At the r²SCAN level, KLi4AlO4 (space group P2_1/c, no. 14) shows an E above hull of 3 meV/atom, a cohesive energy per atom of 4.53 eV per atom and a crystallographic density D_x of 2.40 g/cm³.
At the r²SCAN level, TiV4Si3 (space group I4/mcm, no. 140) shows a Ti-3d N(E_F) per eV per Ti atom of 1.01, a V-3d N(E_F) per eV per V atom of 0.90 and a Si-3p N(E_F) per eV per Si atom of 0.11.
At the HSE level, La5Ir2O12 (space group C2/m, no. 12) shows a max abs(m) in Ir atomic spheres of 0.68 μB and a max abs(m) in O atomic spheres of 0.12 μB.
According to r²SCAN, SmOs2Si2 (space group I4/mmm, no. 139) (remark: 4f levels left out) has a computed band gap of 0.00 eV.
At the r²SCAN level, CaCuAgGe2 (space group I-4m2, no. 119) shows a formation energy per atom of -0.33 eV per atom.
According to r²SCAN+rVV10, C6H15Cl3N3P3 (space group P-1, no. 2) has an energy separation ΔE to the next valence band of 0.04 eV.
At the r²SCAN+rVV10 level, C20H14N2 (space group P-1, no. 2) shows an elastic constant C45 of 3.5 GPa, an elastic constant C46 of 8.2 GPa and an elastic constant C56 of 8.4 GPa.
According to r²SCAN, Sr8AuZn2 (space group P-1) has a formation energy per atom of -0.18 eV per atom.
At the r²SCAN level, U (space group Cmcm) shows a shortest U–U distance of 2.67 Å.
At the r²SCAN level, NiAu5 (space group C2/m, no. 12) shows a DOS at E_F with SOC of 0.38 per eV per atom.
According to r²SCAN+U shifted to the HSE06 gap, K3Li2VF8 (space group P-3m1, no. 164) has a static refractive index n(0) of 1.42, an electronic dielectric constant of 2.00, a real part of the complex refractive index at 589 nm of 1.42, a long-wavelength birefringence of 0.003, a birefringence Δn at 589 nm of 0.003 and an Abbe's number of 84.
At the HSE level, C14H20O4 (space group P-1, no. 2) shows a computed band gap of 5.93 eV.
According to r²SCAN, Y2Ni3CuSi4 (space group P-4m2, no. 115) has an EFG V_zz (Y) of 3.18 ×10²¹ V/m², an EFG asymmetry (Y) of 0.25, an EFG V_zz (Cu) of -0.16 ×10²¹ V/m², an EFG asymmetry (Cu) of 0.00, a magnitude of the Cu quadrupole coupling constant of 0.870 MHz and a position of the highest-frequency peak in the copper NQR spectrum of 0.435 MHz.
At the r²SCAN+U shifted to the HSE06 gap level, RbUCl6 (space group R-3m, no. 166) shows an absorption threshold for vertical transitions at α = 1 μm⁻¹ of 3.76 eV, a computed absorption onset relative to the band gap of 0.28 eV, an absorption threshold for vertical transitions at α = 10 μm⁻¹ of 4.02 eV, a direct-transition absorption coefficient α(589 nm) of 0.00 per μm and an ideal solar cell efficiency for a 0.5 μm thick absorber with direct absorption only of 0.4 %.
At the r²SCAN level, Y4CNS2 (space group P-3m1) shows a density of states at the Fermi energy of 0.25 per eV per atom.
According to r²SCAN, YRu2As2 (space group I4/mmm, no. 139) has a mean atoms-in-molecules (AIM) basin volume for Y of 15.6 Å3, a mean atoms-in-molecules (AIM) basin volume for Ru of 17.9 Å3 and a mean atoms-in-molecules (AIM) basin volume for As of 18.0 Å3.